Calculated properties

Within DFT-r2SCAN, W at the (10-12)[1-210] symmetric tilt grain boundary of hcp Ru (most energetically favourable site, 1 impurity atom per 0.69 nm²) is found to have a solute-to-nearest-Ru distance for the W solute of 2.59 Å, a net Bader charge of the W solute of 0.88 e and a W solute Voronoi volume of 14.9 Å³.